DFT results

[r²SCAN with HSE06 band edges] B3 AlAs, As-site Sn (Sn_As) (remark: this method missed its lab check): (0/+) donor level above the valence band = 0.35 eV, (0/+) donor level below the conduction band = 1.73 eV, (-/0) acceptor level above the valence band = 0.91 eV, (-/0) acceptor level below the conduction band = 1.18 eV
[r2SCAN] Ti₃SiC₂ [P6₃/mmc], Co diffusion by exchange with a vacancy, replacing silicon, with a silicon-site vacancy as its partner (remark: not checked against measurements; the host rearranges differently round the pair and the lone vacancy): binding energy of the solute–vacancy pair (positive values mean binding) = 0.10 eV
[ωB97X-D3(BJ)] transition state of the gas-phase reaction Al(CH3CH(CH3)O)(CH3)2 + SiH(OSiH3)3 → Al(Si(OSiH3)3)(CH3)2 + CH3CH(CH3)OH, singlet path, step 1 of 2; second reactant: a molecular model of a hydride; surface modeled: silica (remark: another of the model's groups binds in the highest saddle, which may lie too low): modulus of the imaginary frequency ω‡ = 464 cm-1, internuclear distance R(Al–O) of the additional bond between the two reactant fragments = 1.88 Å, Mayer bond order of the additional Al–O bond between the two reactants = 0.60, q_Hirshfeld (first reactant fragment) = 0.09 e
[RPBE on rescaled r²SCAN geometries] NiSi [Pnma], substrate-free layer, 0.67 nm thick, parallel to the (010) plane, 4 atomic layers thick, top surface covered by an ordered nitrogen overlayer at 3.5 atoms nm⁻², T = 300 K, current ∥ [001] (remark: not checked against measurements): ballistic conductance per unit width at E − EF = -0.2 eV = 3.29 G₀/nm, ballistic conductance per unit width at E − EF = -0.1 eV = 2.75 G₀/nm, ballistic conductance per unit width at E − EF = +0.1 eV = 2.90 G₀/nm, ballistic conductance per unit width at E − EF = +0.2 eV = 3.07 G₀/nm
[RPBE on rescaled PBEsol geometries] MoSi₂, crystal surface cut parallel to the (3 2 1̄) plane, C11b structure, unreconstructed, vicinal to (110), second lowest-energy edge termination in PBEsol at midway chemical potentials, whose least coordinated atom is Si with 5 neighbours, with 1 more Si atom per period than the crystal and its terraces would have (remark: not checked against measurements): surface energy γ (chemical potentials midway between the pure elements' limits) = 2.22 J/m^2
[B3LYP-D4/C-PCM with no outer waters] [Cu(NO₂)(H₂O)₃] in water, roughly tetrahedral, singlet, ligand bound by 1 N; ligand, in any protonation state: nitrite: bond distance d(O–H) for the H with the most positive atomic charge = 0.971 Å, zero-point energy correction = 215.9 kJ/mol, coordination number of Cu = 4
[r2SCAN] Cl at the Σ5 (001) twist grain boundary in fcc Rh, one solute atom per 0.72 nm² (remark: not checked against measurements): free-surface segregation energy, ΔE_seg^FS, relative to substitutional solute in bulk Rh, for the lowest-energy site on either fracture surface (negative = segregation favored) = -5.27 eV
[PBEsol on rescaled r²SCAN geometries] Al [Fm3̄m], substrate-free layer, 3.91 nm thick, parallel to the (111) plane, 17-layer slab: density of states at the Fermi level = 0.401 states/(eV atom)
[r²SCAN+rVV10] amorphous Al2O3 with 7.2 OH per nm², surface O atom (bonded to H and 2 Al; donating an H bond to O; 2.5 Å below the adsorbate-free surface's top heavy atom) beside intact adsorbed SiH3Cl, coverage 0.90 per nm² (remark: one small patch, and a learned potential made the glass; the surface is metastable, as it has a lower form; a bond of the surface opens): internuclear distance of the oxygen-hydrogen bond = 1.02 Å, smallest bonded O–Al distance = 1.79 Å, length of the longest oxygen–aluminum bond = 1.80 Å, H···A contact length of the donated hydrogen bond (A = O) = 1.61 Å
[r²SCAN+rVV10] amorphous SiO2 with 4.1 OH per nm², etch step (*O)2SiF2 + HF(g) + H2O(g) → (*O)SiF3 + *OH + H2O(g) (HF breaking the Si-O back bond, with H2O as the proton's relay), at a site where one Si atom starts bonded to F at 1.58, F at 1.58, O at 1.59, O at 1.61 Å, 1.45 nm² cell (remark: not checked against measurements; one patch of a glass that a learned potential made; one site of one small amorphous model; the reference surface relaxed to a lower form; the surface is metastable, as it has a lower form): pre-reaction coadsorption energy of both molecules, negative when bound = -1.29 eV, ΔE_rxn (separated reactants → separated products) = -0.37 eV, reaction energy from the separated reactants to the separated products, at the best site found = -0.53 eV, reaction energy to the adsorbed products, referenced to the separated reactants, excluding desorption = -1.13 eV
[r2SCAN] wurtzite ZnO [P6₃mc], Zn-site La (La_Zn), q = +1: off-center displacement of La = 0.05 Å
[TASK] interstitial-type H defect near the boundary of non-crystalline HfO₂ on non-crystalline InGa₃Zn₂O₈, host a-InGa₃Zn₂O₈, depth from interface 1: 4.9 Å, bonded neighbors: 1 O at q = +1, 1 Ga and 1 Zn at q = -1 (remark: one site in one model; a metastable level in HSE06; the glass itself may hold the carrier; a charge may be bound only by the small cell; the same calculation in HSE06 missed its lab check): (0/-1) charge transition level above the a-InGa₃Zn₂O₈ VBM = 0.57 eV